At the DD-PBE0 on HSE06 geometries level, Mo replacing Ge (Mo_Ge) in argutite (germanium dioxide) (charge +1, spin 1/2, about D2h symmetry, nucleus: Mo with 6 O at 1.92 to 1.94 Å, part of the defect and with the most spin) (remark: transition-metal guests' couplings missed their lab check; the orbital term is left out, and may be large) shows an isotropic ⁹⁵Mo hyperfine coupling a of 62.9 MHz and a molybdenum-95 axial hyperfine coupling b (A∥ = a + 2b) of 34.2 MHz.